* SnGeSe2 (Pmc21), sheet, 1 layer: HSE06@PBE (remark: doubtful) electron affinity (EA) 3.46 eV